Simulation summary

r2SCAN meta-GGA predicts that HgZr (P4/mmm) has a magnetic moment per atom of 0.00 μB per atom.